Computed values

With ωB97M-V//r2SCAN+rVV10, we obtain for AlEt3 adsorbed on α-cristobalite SiO2(101) with 2.4 OSiMe3 and 2.4 OH per nm² (coverage 0.61 per nm², intact) (remark: not checked against measurements; distant slab atoms move, so it may depend on the cell's size; one of several forms of this termination; counts from the monomer, though the vapour can be largely dimers) an adsorption energy (negative if bound) of -1.19 eV.
Calculations on SiH(NMe2)3 adsorbed on bare Si(100), with buckled dimers (p(2×2)) (non-dissociative adsorption, θ = 0.85 nm⁻²) with r2SCAN+rVV10 (remark: this method missed its lab check; at best metastable, as a reacted form is lower in r2SCAN+rVV10) yield an adsorption energy (negative if bound) of -2.14 eV.
With rev-vdW-DF2//r2SCAN+rVV10, we obtain for AlMe2Cl adsorbed on hydroxylated α-Al2O3(0001), with 15.3 bridging OH per nm² (non-dissociative adsorption, θ = 0.73 nm⁻²) (remark: not checked against measurements; counts from the monomer, though the vapour can be largely dimers) an adsorption energy (negative if bound) of -1.80 eV.
With RPBE//rev-vdW-DF2, we obtain for Ni(iPr-dad)2 adsorbed on Ni/Si-terminated NiSi(111) (iPr-dad: 1,4-diisopropyl-1,4-diazabutadiene) (remark: the same calculation in rev-vdW-DF2 missed its lab check) an adsorption energy (negative if bound) of 0.89 eV and a formation energy (against Ni(s), CH4(g), NH3(g) and H2(g)) of 20.39 eV.
With optB88-vdW//rev-vdW-DF2, we obtain for SiF$_{4}$_ads on molybdenum (110) (remark: the same calculation in rev-vdW-DF2 missed its lab check) an adsorption energy (negative if bound) of -0.29 eV and a formation energy (against HF(g), SiH4(g) and H2(g)) of -5.65 eV.
With ωB97M-V//r2SCAN+rVV10, we obtain for SiMe3(NEt2) adsorbed on Si0.5Ge0.5(100)-(2×1), with one H on each dimer atom (non-dissociative adsorption, θ = 0.82 nm⁻²) (remark: not checked against measurements; one random arrangement of the alloy) an adsorption energy (negative if bound) of -0.70 eV.
Calculations on CF on unpassivated NiAl(110) (non-dissociative adsorption, θ = 1.08 nm⁻²) with vdW-DF2 (remark: the same calculation in r2SCAN+rVV10 missed its lab check; at best metastable, as a reacted form is lower in r2SCAN+rVV10) yield an adsorption energy (negative if bound) of -3.37 eV.
Calculations on NMe3 adsorbed on β-Si3N4(0001) with 6.0 NH2 and 6.0 NH per nm² (non-dissociative adsorption, θ = 0.67 nm⁻²) with rev-vdW-DF2//r2SCAN+rVV10 (remark: not checked against measurements) yield an adsorption energy (negative if bound) of -0.34 eV.
Calculations on the HfCl$_{4}$/monoclinic HfO$_{2}$(001) adsorption system, bare surface (non-dissociative adsorption, θ = 0.95 nm⁻²) with rev-vdW-DF2//r2SCAN+rVV10 (remark: not checked against measurements; partly dissociated, with a bond stretched by over 18%; the surface is metastable, as it has a lower form; a bond of the surface opens) yield an adsorption energy (negative if bound) of -3.63 eV.
Calculations on IrCp(CO)2 adsorbed on Ir(111) with r2SCAN+rVV10//rev-vdW-DF2 (remark: the same calculation in rev-vdW-DF2 missed its lab check) yield an adsorption energy (negative if bound) of -4.08 eV and a formation energy (against Ir(s), CH4(g), H2O(g) and H2(g)) of 7.54 eV.
With r2SCAN+rVV10, we obtain for Pt(MeCp)Me3 adsorbed on bare β-Ga2O3(010) (coverage 0.73 per nm², intact) (remark: not checked against measurements; partly dissociated, with a bond stretched by over 18%; the surface is metastable, as it has a lower form) an adsorption energy (negative if bound) of -1.72 eV.
With rev-vdW-DF2, we obtain for O$_{2}$ adsorbed on the Ru(0001) surface precovered with 5.9 × 10^14 O atoms/cm² (lateral cell area: 1.02 nm²) (remark: this method missed its lab check on clean surfaces) an adsorption energy (negative if bound) of -1.96 eV.